Computed values

CoTiO3 in R3c / HSE06 / calculated direct band gap 3.38 eV
(01-1-1) triclinic ordered Ge0.5Si0.5B19As19 surface in P1 / r2SCAN / surface formation energy 1.67 J/m2
rhombohedral KBiTi2O6 in R3 / r2SCAN / electronic contribution to the dielectric constant from r2SCAN 5.78
tetragonal magnesium arsenide in P4_2/nmc / HSE06 / HSE06 hole complexity factor 1.1 / smallest eigenvalue of the HSE06 hole effective mass tensor 1.07 m₀ / HSE06 hole effective mass along the heaviest direction 1.32 m₀ / smallest HSE06 direct gap between the top two valence bands near the band edge 0.04 eV / assured hole complexity factor calculated with the HSE06 hybrid functional 1.1 / assured hole density-of-states effective mass (HSE06) 1.25 m₀